Simulation summary

[r²SCAN] gallium nitride, Al-H pair (Al_Ga–H_i), charge -1: mean QTAIM charge q(Ga) of 2 atoms 3.4 Å from the centre of the defect = 1.61 e, Bader effective charge of an individual Ga atom at a distance of 3.5 Å from the defect center = 1.61 e
[r²SCAN] monoclinic gallium oxide, In-vacancy pair (InGa–VO), charge 0, on the O site with 3 Ga at 1.84 to 1.94 Å and the Ga site with 4 O at 1.84 to 1.87 Å: Bader effective charge of an individual Ga atom at a distance of 3.3 Å from the defect center = 1.99 e, Bader effective charge of an individual O atom at a distance of 3.4 Å from the defect center = -1.29 e, Bader effective charge of an individual O atom at a distance of 3.5 Å from the defect center = -1.31 e, Bader effective charge of an individual O atom at a distance of 3.6 Å from the defect center = -1.29 e
[r²SCAN] zinc-blende GaAs in F-43m, F on As's site, charge +2, atom: Ga with 1 F at 2.06 Å and 3 As at 2.42 to 2.49 Å, 2.1 Å from the defect: Ga Bader charge q (ground state) = 0.87 e, shift in the QTAIM atomic charge of Ga from its value in the defect-free crystal = 0.20 e
[r2SCAN on r2SCAN+rVV10 geometries] bare a-InGaZnO4, surface Ga atom (bonded to 3 O, and to F of the adsorbate; 1.7 Å below the adsorbate-free surface's top heavy atom; one of 2 alike) beside reacted NF3 (split into NO (with O from the slab, on O), F (on In and Zn) and 2 × F (on Ga)), coverage 0.86 per nm² (remark: one small patch, and a learned potential made the glass; other products may be lower): ground-state q_Bader(Ga) = 1.91 e, Bader charge on Ga in the core-hole state, including the charge of the hole = 2.31 e, peak-to-peak variation of the initial-state gallium 2p3/2 shift among like atoms = 0.31 eV